DFT results

PBEsol+D3 run on tetragonal RbMgAs (P4/nmm) finished: mean atomic volume = 27.4 Å³/atom